{"compound": "zincblende GaP", "system": "Ti on the Ga site, charge -1, spin 1, about Td symmetry, nucleus: P with 3 Ga at 2.33 Å and 1 Ti at 2.45 Å, 2.45 Å from the atom with the most spin, mean of 4 alike", "method": "HSE06 hybrid DFT", "remark": "the isotropic part lacks core polarization", "isotropic ³¹P hyperfine coupling constant [MHz]": -48.6, "anisotropic part of the ³¹P hyperfine tensor, (A∥ − a_iso)/2 [MHz]": -0.82}
{"compound": "cubic InP", "space_group": "F-43m", "system": "Cd on the In site neighboring Cd on the In site, charge -1, spin 1/2, about C2v symmetry, nucleus: P with 4 In at 2.56 to 2.57 Å, 8.34 Å from the atom with the most spin, mean of 2 alike", "method": "HSE06 hybrid DFT", "remark": "probably depends on the cell's size; the isotropic part lacks core polarization", "isotropic ³¹P hyperfine coupling constant [MHz]": 7.61, "anisotropic part of the ³¹P hyperfine tensor, (A∥ − a_iso)/2 [MHz]": 10.4}